Formula	Space group	System	Functional	Remark	Result
CaS2O7	P21	-	DFT-r2SCAN	-	density 2.14 g/cm³; energy above competing phases -3 meV/atom; cohesive energy 4.71 eV/atom
cubic ScCsSiO4	F-43m	-	DFT-r2SCAN	-	density 3.17 g/cm³; energy above competing phases 17 meV/atom; cohesive energy 6.08 eV/atom
orthorhombic MnLiNaO2	I2_12_12_1	-	DFT-PBEsol	-	largest atomic moment 3.56 μB; magnetisation 0.00 T; lead of parallel spins over the best other order -234 meV per magnetic atom
HoAgF4	I41/amd	-	DFT-r2SCAN	-	formation energy -3.36 eV per atom
orthorhombic Au2SrGeSe4	I222	-	r2SCAN+rVV10	-	bulk modulus 33 GPa
monoclinic IrTiNa2O6	P2_1/c	-	r2SCAN+U	-	density 5.85 g/cm³; states at Fermi level 0.124 per eV per atom
rhombohedral NdLiS2	R-3m	-	r2SCAN+rVV10	-	density 4.09 g/cm³; energy above competing phases 27 meV/atom
monoclinic BaSi3P2Se4	C2	-	an optimally tuned hybrid (PBE-based, with a spin-orbit correction)	-	calculated excess of the least direct gap over the band gap, by the optimally tuned hybrid 0.12 eV
triclinic CoBiF6	P-1	-	DFT-HSE06	-	net magnetic moment 0.50 μB per atom
rhombohedral TlCdI3 (thallium cadmium triiodide)	R3c	-	r2SCAN+rVV10	-	volume 38.7 Å³ per atom
rhombohedral CdY2SeS3	R-3m	gap: HSE06, wavelength: 589, thickness: 500	r2SCAN+D4 with independent particles and HSE06's gap	-	electronic permittivity by independent particles 5.63
NaCl3	Cmcm	-	DFT-HSE06	-	calculated band gap 4.14 eV
trigonal BeLi2TeBr2	P3m1	-	DFT-r2SCAN	-	formation energy -1.28 eV per atom
monoclinic Mn2Li2OTe2	P2_1/m	-	DFT-r2SCAN	-	formation energy -1.20 eV per atom
cubic OsBaCs2O6	Fm-3m	-	DFT-r2SCAN	-	formation energy -1.82 eV per atom
orthorhombic PtK2S2	Immm	-	HSEsol	-	calculated least direct gap 3.07 eV; density 4.77 g/cm³
ErPdSb	F-43m	-	r2SCAN+rVV10	4f moments left out	net magnetic moment 0.00 μB per atom
tetragonal Pt11CuO16	I-42m	-	DFT-r2SCAN	-	volume 12.4 Å³ per atom
Ni3Si2P2	C2/m	-	DFT-PBE	-	net magnetic moment 0.00 μB per atom
trigonal YCa2As2	P-3m1	-	DFT-r2SCAN	-	density 3.34 g/cm³; energy above competing phases 102 meV/atom; cohesive energy 4.13 eV/atom; states at Fermi level 0.29 per eV per atom
cubic GaRhTi6	Pm-3	-	DFT-PBE	-	formation energy -0.36 eV per atom
tetragonal SnNi4Mn3	I4/mmm	-	DFT-r2SCAN	-	density 8.21 g/cm³; energy above competing phases 34 meV/atom; cohesive energy 4.18 eV/atom; states at Fermi level 0.48 per eV per atom
monoclinic Cd3O2Cl2	P2_1/c	-	DFT-r2SCAN	-	volume 18.5 Å³ per atom
monoclinic Mg2P3I	C2/c	-	r2SCANh	-	calculated band gap 2.48 eV